Computed values

With r2SCAN+rVV10, we obtain for a 6-atom Pd cluster on Si(111), with one CH3 on each top Si atom (lowest form found, unreacted with the surface) (remark: this method missed its lab check; may include a change of the surface itself; an atom lies within the surface; rests on an intact structure that is metastable against reacting with the surface; this method wrongly makes the bulk metal magnetic) an E_f/atom, referenced to the bulk metal of 1.92 eV.